Simulation summary

PuFeAl [C2/m, No. 12]
functional: DFT-r2SCAN
Pu-6d N(EF) per eV per Pu atom: 0.32
Pu-5f N(EF) per eV per Pu atom: 1.08
Fe-3d N(EF) per eV per Fe atom: 0.41
Al-3p N(EF) per eV per Al atom: 0.18

Nb3S5 [P1, No. 1]
functional: DFT-r2SCAN
Nb-4d N(EF) per eV per Nb atom: 0.11
S-3p N(EF) per eV per S atom: 0.021

ZrTe2 [P63mc, No. 186]
functional: r2SCAN+rVV10
Zr-4d N(EF) per eV per Zr atom: 0.42
Te-5s N(EF) per eV per Te atom: 0.005
Te-5p N(EF) per eV per Te atom: 0.099

Zr2Co2Au [P4/mbm]
functional: DFT-r2SCAN
Zr-4d N(EF) per eV per Zr atom: 0.78
Co-3d N(EF) per eV per Co atom: 0.39
Au-5d N(EF) per eV per Au atom: 0.077

CaLa2Pd [Pnma]
functional: DFT-r2SCAN
Ca-3d N(EF) per eV per Ca atom: 0.34
La-5d N(EF) per eV per La atom: 0.92
La-4f N(EF) per eV per La atom: 0.070
Pd-4d N(EF) per eV per Pd atom: 0.090

Y2Co3Al9 [Cmcm, No. 63]
functional: DFT-r2SCAN
Y-4d N(EF) per eV per Y atom: 0.62
Co-3d N(EF) per eV per Co atom: 0.71
Al-3p N(EF) per eV per Al atom: 0.21

SrNi2Bi2 [P21/m, No. 11]
functional: DFT-r2SCAN
Sr-4d N(EF) per eV per Sr atom: 0.35
Ni-3d N(EF) per eV per Ni atom: 0.68
Bi-6s N(EF) per eV per Bi atom: 0.040
Bi-6p N(EF) per eV per Bi atom: 0.42

Sc6WBi2 [P-62m, No. 189]
functional: DFT-r2SCAN
Sc-3d N(EF) per eV per Sc atom: 0.44
W-5d N(EF) per eV per W atom: 0.059
Bi-6s N(EF) per eV per Bi atom: 0.004
Bi-6p N(EF) per eV per Bi atom: 0.043

YCoRh2Ga4 [R-3m, No. 166]
functional: DFT-r2SCAN
Y-4d N(EF) per eV per Y atom: 0.55
Co-3d N(EF) per eV per Co atom: 0.57
Rh-4d N(EF) per eV per Rh atom: 0.45
Ga-4s N(EF) per eV per Ga atom: 0.018
Ga-4p N(EF) per eV per Ga atom: 0.23

ScTi3Cu2 [P4mm, No. 99]
functional: DFT-r2SCAN
Sc-3d N(EF) per eV per Sc atom: 0.94
Ti-3d N(EF) per eV per Ti atom: 0.79
Cu-3d N(EF) per eV per Cu atom: 0.092

ScRh2IrB [P4/mmm]
functional: DFT-r2SCAN
Sc-3d N(EF) per eV per Sc atom: 0.037
Rh-4d N(EF) per eV per Rh atom: 1.01
Ir-5d N(EF) per eV per Ir atom: 0.81
B-2p N(EF) per eV per B atom: 0.019

Sc6RuPd [I4/mmm, No. 139]
functional: DFT-r2SCAN
Sc-3d N(EF) per eV per Sc atom: 0.64
Ru-4d N(EF) per eV per Ru atom: 0.34
Pd-4d N(EF) per eV per Pd atom: 0.24

Sc2RhCuAl4 [Amm2]
functional: DFT-r2SCAN
Sc-3d N(EF) per eV per Sc atom: 0.76
Rh-4d N(EF) per eV per Rh atom: 0.25
Cu-3d N(EF) per eV per Cu atom: 0.071
Al-3p N(EF) per eV per Al atom: 0.28

CsScInTe3 [P21/m, No. 11]
functional: r2SCAN+rVV10
Sc-3d N(EF) per eV per Sc atom: 0.077
In-5s N(EF) per eV per In atom: 0.16
In-5p N(EF) per eV per In atom: 0.17
Te-5s N(EF) per eV per Te atom: 0.003
Te-5p N(EF) per eV per Te atom: 0.46

La2Ni4InSn3 [P-4m2, No. 115]
functional: DFT-r2SCAN
Sn-5p N(EF) per eV per Sn atom: 0.46

YSc2Mg3 [P4/mmm, No. 123]
functional: DFT-r2SCAN
Y-4d N(EF) per eV per Y atom: 1.53
Sc-3d N(EF) per eV per Sc atom: 1.57

TaVGe [Pnma]
functional: DFT-r2SCAN
Ta-5d N(EF) per eV per Ta atom: 0.45
V-3d N(EF) per eV per V atom: 0.57
Ge-4s N(EF) per eV per Ge atom: 0.005
Ge-4p N(EF) per eV per Ge atom: 0.054

Pd8SnSb2 [C2/m, No. 12]
functional: DFT-r2SCAN
Pd-4d N(EF) per eV per Pd atom: 0.26
Sn-5s N(EF) per eV per Sn atom: 0.091
Sn-5p N(EF) per eV per Sn atom: 0.34
Sb-5s N(EF) per eV per Sb atom: 0.061
Sb-5p N(EF) per eV per Sb atom: 0.48

DyPtIn [P-62m, No. 189]
functional: DFT-r2SCAN
Dy-5d N(EF) per eV per Dy atom: 1.03
Pt-5d N(EF) per eV per Pt atom: 0.25
In-5s N(EF) per eV per In atom: 0.028
In-5p N(EF) per eV per In atom: 0.85

Ho2MgGe2 [P4/mbm, No. 127]
functional: DFT-r2SCAN
Ho-5d N(EF) per eV per Ho atom: 0.43
Ge-4s N(EF) per eV per Ge atom: 0.003
Ge-4p N(EF) per eV per Ge atom: 0.13

TiNb5Pt2 [P-4m2, No. 115]
functional: DFT-r2SCAN
Ti-3d N(EF) per eV per Ti atom: 0.49
Nb-4d N(EF) per eV per Nb atom: 0.93
Pt-5d N(EF) per eV per Pt atom: 0.43

LaAg3 [Cmcm, No. 63]
functional: DFT-r2SCAN
La-5d N(EF) per eV per La atom: 1.02
La-4f N(EF) per eV per La atom: 0.13
Ag-4d N(EF) per eV per Ag atom: 0.033

LaPd2In5 [Immm]
functional: DFT-r2SCAN
La-5d N(EF) per eV per La atom: 0.59
La-4f N(EF) per eV per La atom: 0.13
Pd-4d N(EF) per eV per Pd atom: 0.19
In-5s N(EF) per eV per In atom: 0.070
In-5p N(EF) per eV per In atom: 0.25

CrAl6 [Cmcm, No. 63]
functional: DFT-r2SCAN
Cr-3d N(EF) per eV per Cr atom: 1.10
Al-3p N(EF) per eV per Al atom: 0.20

Sr2PdGa2 [C2/m]
functional: DFT-r2SCAN
Sr-4d N(EF) per eV per Sr atom: 0.47
Pd-4d N(EF) per eV per Pd atom: 0.21
Ga-4s N(EF) per eV per Ga atom: 0.034
Ga-4p N(EF) per eV per Ga atom: 0.80

La2Fe3Ni [R-3m]
functional: DFT-r2SCAN
La-5d N(EF) per eV per La atom: 0.73
La-4f N(EF) per eV per La atom: 0.12
Ni-3d N(EF) per eV per Ni atom: 0.71
Fe-3d N(EF) per eV per Fe atom: 1.14

Ba2Mg3In [R-3m]
functional: DFT-r2SCAN
Ba-5d N(EF) per eV per Ba atom: 1.22
In-5s N(EF) per eV per In atom: 0.035
In-5p N(EF) per eV per In atom: 0.61

Pr2Zn5Pb [Cmcm, No. 63]
functional: DFT-r2SCAN
Pr-5d N(EF) per eV per Pr atom: 0.91
Zn-3d N(EF) per eV per Zn atom: 0.008
Pb-6s N(EF) per eV per Pb atom: 0.007
Pb-6p N(EF) per eV per Pb atom: 0.21

Zr2BiSb2 [P4/mbm]
functional: DFT-r2SCAN
Zr-4d N(EF) per eV per Zr atom: 0.64
Bi-6s N(EF) per eV per Bi atom: 0.007
Bi-6p N(EF) per eV per Bi atom: 0.56
Sb-5s N(EF) per eV per Sb atom: 0.029
Sb-5p N(EF) per eV per Sb atom: 0.18

Sc11Ir4 [Fm-3m, No. 225]
functional: DFT-r2SCAN
Sc-3d N(EF) per eV per Sc atom: 0.82
Ir-5d N(EF) per eV per Ir atom: 0.095

Ba5SnI4 [I4/m]
functional: r2SCAN+rVV10
Ba-5d N(EF) per eV per Ba atom: 0.74
Sn-5s N(EF) per eV per Sn atom: 0.003
Sn-5p N(EF) per eV per Sn atom: 0.17
I-5p N(EF) per eV per I atom: 0.034

Sc4Ni2IrCu [R-3m, No. 166]
functional: DFT-r2SCAN
Sc-3d N(EF) per eV per Sc atom: 0.48
Ni-3d N(EF) per eV per Ni atom: 0.48
Ir-5d N(EF) per eV per Ir atom: 0.22
Cu-3d N(EF) per eV per Cu atom: 0.086